Computed values

Crystal  Case  Theory  Remark  sum of As atomic spin populations [electrons]  sum of Ga atomic spin populations [electrons]  sum of Sn atomic spin populations [electrons]
GaAs  tin at the arsenic position (SnAs), charge state 0, total spin 1/2, approximate point group C1  PBEsol on HSE06 geometries  probably depends on the cell's size; sensitive to the k-mesh  0.60  0.26  0.13